First-principles data

| crystal | space group | case | functional | remark | result |
|---|---|---|---|---|---|
| indium gallium zinc oxide (InGaZnO4) | P2/m, No. 10 | Li–F complex (Li_Zn–F_O), Ga and Zn ordered in rows, charge 0, on the O site with 1 Zn at 1.98 Å and 3 In at 2.15 to 2.17 Å, atom: O with 2 Ga at 1.87 Å, 1 Li at 1.97 Å and 1 Zn at 2.28 Å, 2.0 Å from the defect | r2SCAN ΔSCF | such values missed their lab check | O 1s XPS chemical shift vs. the equivalent site in the defect-free crystal -0.48 eV; O 1s XPS chemical shift vs. the mean of all oxygen sites in the defect-free crystal -0.22 eV; initial-state contribution to the O 1s core-level shift relative to the same site in the perfect crystal -0.58 eV; final-state relaxation contribution to the O 1s BE shift from the perfect-lattice value at the same site 0.10 eV |
| yttrium aluminum nitride (YAl3N4) | Cm, No. 8 | Ti substituting for Al (Ti_Al), alloy with ordered site occupancy, 2a crystallographic site with 4 adjacent nitrogen atoms, 1.95 Å away on average | HSE06 | a further charge may be stable; this method missed its lab check | highest stable charge state 1 e; lowest stable defect charge state 0.00 e |
| sinoite (Si2N2O) | - | Ga at an interstitial site (Ga_i), in the energetically most favorable arrangement on its migration route | PBEsol | not checked against measurements | lowest eigenvalue of the elastic dipole tensor in charge state +1, with the Fermi level at the VBM (positive for lattice expansion) 3.2 eV; elastic dipole tensor, middle principal component, q = +1, E_F at VBM, positive if the defect expands the lattice 3.6 eV; elastic dipole tensor, max. principal value (q = +1, E_F at VBM, > 0 for expansion) 8.4 eV |
| 4H-SiC | - | Zn substituting for Si (Zn_Si), 4H polytype, charge -1, spin 1/2, on the hexagonal site of Si, about Cs symmetry, nucleus: C with 4 Si at 1.88 to 1.89 Å, 2.94 Å from the atom with the most spin | HSE06 | - | ¹³C isotropic hyperfine parameter a_iso 9.99 MHz; b(¹³C) (where A∥ = a + 2b) 4.01 MHz; integrated spin magnetization in the atom's Voronoi volume 0.036 electrons; N_s↑ − N_s↓ in the atom's PAW sphere 0.002 electrons; spin-up minus spin-down p occupation in the atom's PAW sphere 0.021 electrons |
| (NH2 + H)/AlN(10-10) (one Al-NH2 bond per top Al, one N-H bond per top N) | - | surface N atom (bonded to H and Al, and to Hf of the adsorbate; accepting an H bond from N; level with the adsorbate-free surface's top heavy atom) beside the adsorbed product of the step N-H* + Hf(NEtMe)4 → N-Hf(NEtMe)3* + HNEtMe, at a coverage of 1.08/nm² | r2SCAN on r2SCAN+rVV10 geometries | the product may have lower forms | ground-state Bader charge of N -1.75 e; Bader charge on N in the core-hole state, including the charge of the hole -1.43 e |
| a Si dangling bond (backed by three C) with P in place of the Si near the interface of SiO2 on the polar faces of 4H-SiC (model 3) | - | 0.7 Å into the 4H-SiC from interface 1, the Si face, (0001), of 4H-SiC against SiO2 | HSE06 | one site in one model; this method missed its lab check | isotropic P-31 hyperfine coupling of the atom with the most spin at charge state +1 925.7 MHz |
| clean Ru(0001) surface | - | surface Ru atom (bonded to 9 Ru, and to 2 C and W of the adsorbate; 0.1 Å above the adsorbate-free surface's top heavy atom) beside intact adsorbed W(CO)6, at a coverage of 0.99/nm² | RPBE ΔSCF on r2SCAN+rVV10 geometries | its lab check passed, but had no case like this; at best metastable, as a reacted form is lower | binding energy of the Ru 3d5/2 photoemission line (zero at the Fermi level, calibrated using one measured line) 279.79 eV; Ru 3d5/2 binding energy shift relative to the substrate peak -0.20 eV |
| aqueous ligand exchange [Al(H2O)6]³⁺ + C7H3NO4²⁻ → [Al(C7H3NO4)(H2O)3]⁺ + 3 H2O | - | ligand, in any protonation state: dipicolinate | ωB97M-V/SMD//B3LYP-D4 with 12 explicit outer waters | this method missed its lab check; the method's mean absolute error on like measurements is 1.8 log units; a structure keeps a stray imaginary mode | log10 of the association constant at 25 °C 11.4; Δ_rG° at 25 °C -65.2 kJ/mol |
| bare W(110) | - | tricarbonyl(cycloheptatriene)molybdenum adsorbed on a full inhibitor layer of 3-hexyne (bound by hexyne → C6H9* + ½ H2; 3.4 per nm²), less one molecule per cell,, 1.48 nm² cell | rev-vdW-DF2//r2SCAN+rVV10 | not checked against measurements; it binds more strongly between the inhibitors | energy change on adsorption of the intact molecule (negative if bound) -0.57 eV |
| isolated neutral O–Sb diatomic system | - | collision: head-on, energy: CM frame, electronic state: lowest found | scalar-relativistic ωB97M-V | not checked against measurements | turning-point distance for a collision energy of 1 eV 1.449 Å; turning-point distance for a collision energy of 3 eV 1.405 Å; turning-point distance for a collision energy of 10 eV 1.301 Å; turning-point distance for a collision energy of 30 eV 1.148 Å; turning-point distance for a collision energy of 100 eV 0.919 Å; turning-point distance for a collision energy of 300 eV 0.684 Å |
| Mo(110) with 5.4×10¹⁴ cm⁻² Cl adsorbed on the terrace | - | etch step *MoOCl + *Cl → MoOCl2(g) (the Mo is an adatom, and takes Cl from the terrace), surface unit cell of 1.12 nm² | rev-vdW-DF2//r2SCAN+rVV10 | not checked against measurements | E_a 0.25 eV; barrier for the reverse step, starting from the adsorbed products 0.10 eV |
| (Mg, Si)-codoped w-Al0.75Sc0.25N with Mg on 2.08% and Si on 2.08% of cation sites | - | cell and ions relaxed to zero stress, single Al34Sc12SiMgN48 SQS cell | HSE06 | the same calculation in r2SCAN+rVV10 missed its lab check | kt2 (electromechanical coupling) 15.5 % |
| HI adsorbed on (10-11)-oriented ε-TaN terminated by nitrogen atoms | - | - | rev-vdW-DF2 | this method missed its lab check; some starts fell apart, so it may be short-lived | adsorption energy ΔE_ads (exothermic negative) -1.12 eV |
| the gas-phase dissociative electron attachment e⁻ + GeH2(thf) → GeH(thf)⁻ (as loosely held pieces) + H | - | thf: tetrahydrofuran | r2SCAN-D4//ωB97X-D3(BJ) | not checked against measurements | thermochemical threshold E_th(0 K) 2.05 eV |
| dipolar dissociation (DD) channel e⁻ + HCO → O⁻ + [CH]⁺ + e⁻ (gas phase) | - | - | CCSD(T)//ωB97X-D3(BJ) | not checked against measurements | thermochemical threshold E_th(0 K) 17.37 eV |
| RuCl(CO) on the Ru/Si-terminated CsCl-type RuSi(110) surface | - | - | rev-vdW-DF2 | - | q_ads (Bader) -0.94 e; work function change upon adsorption at one adsorbate per 0.97 nm² 0.39 eV; highest harmonic vibrational frequency of the adsorbate 1912 1/cm |
| amorphous multicomponent oxide with In, Ga and Zn cations in a mole ratio of 1:4:1 | - | Ga atom (bonded to 4 O; 2.27 Å from the defect) at interstitial H (charge +1; as a hydroxyl; nearest metals Ga at 2.3 Å, Zn at 2.5 Å, Ga at 2.5 Å, Ga at 2.5 Å and Zn at 2.8 Å) | r2SCAN | not checked against measurements; a learned potential made the glass; without the cell's charged background, about 0.2 eV higher per unit of positive charge; with the core hole its sign may differ | Ga 1s BE shift (initial state only) vs. mean Ga BE of the defect-free film 0.21 eV; Ga 1s BE shift (initial state only, same atom, defective minus pristine) 0.26 eV |
| gas-phase activation of CH3CH2I by Ir(acac)(CO)2 to give the oxidative-addition product Ir(C2H5)(acac)I(CO)2 | - | acac: acetylacetonate | PBE0-D3(BJ)//ωB97X-D3(BJ) | the same calculation in ωB97M-V missed its lab check on transition metals' reaction enthalpies; the path may end in a higher isomer of the product | 298 K reaction enthalpy -70.8 kJ/mol |
| Ba-Bi compound BaBi3 | Pm-3m, No. 221 | r2SCAN-optimized geometry | HSE06 + Boltzmann transport with a constant mean free path | the same calculation in r2SCAN missed its lab check; without dispersion, so weakly bound layers or chains may lie too far apart; the lattice has imaginary phonons at 295 K in one or more functionals | effective carrier density derived from the magnitude of the averaged Hall coefficient at 295 K 4.60 ×10²² cm⁻³; Hall mobility per nm of mean free path at 295 K 1.00 cm² V⁻¹ s⁻¹ |
| bare amorphous HfO2 substrate | - | MoO2Cl2 adsorbed on a full inhibitor layer of butanethiol (bound by BuSH → C4H9S* + H*; 0.8 per nm²), 1.19 nm² surface unit cell | optB88-vdW//r2SCAN+rVV10 | not checked against measurements; one patch of a glass that a learned potential made | energy change on adsorption of the intact molecule (negative if bound) -2.28 eV |
| sulfur impurity at the CSL Σ3 (112)[1-10] symmetric tilt boundary in face-centred cubic rhodium | - | lowest-energy interstitial site, one solute atom per 0.71 nm² | r2SCAN | this method missed its lab check | energy change on moving the solute from a substitutional site in bulk Rh to the segregation site -1.24 eV |
| an O vacancy with added 2 H near the interface of amorphous HfO2 on amorphous In3GaZn2O8 | - | 0.5 Å into the amorphous In3GaZn2O8 from interface 2 | r2SCAN | one site in one model; the defect moves or rebonds away from this site; a lower structure may be missing; the passivant doesn't stay bonded at the defect; its depth differs with its charge; not checked against measurements | interstitial-H binding energy (positive if bound) relative to 2 separate H_i 6.3 Å into amorphous In3GaZn2O8, Fermi energy at the a-In3GaZn2O8 VBM -1.10 eV; binding energy, positive = bound, referenced to 2 separate H interstitial atoms 6.3 Å into the amorphous In3GaZn2O8, at E_F = E_mid(a-In3GaZn2O8) -1.10 eV; BE (positive if bound) vs. 2 separate interstitial H 6.3 Å into a-In3GaZn2O8, E_F set at the a-In3GaZn2O8 CBM -1.10 eV |
| the transition state of the gas-phase reaction MoOF4 + C6H5OH → MoO(OC6H5)F3 + HF | - | singlet path; second reactant: a molecular model of a phenolic hydroxyl; surface modeled: an oxidised carbon mask, or a resist | ωB97X-D3(BJ) | - | modulus of the imaginary frequency ω‡ 699 1/cm; Σq_Hirshfeld (atoms of reactant 1) -0.08 e |
| gas-phase ion-pair formation e⁻ + SiMeF → SiMe⁺ + F⁻ + e⁻ | - | - | CCSD(T)//ωB97X-D3(BJ) | not checked against measurements | thermochemical threshold E_th(0 K) 9.99 eV |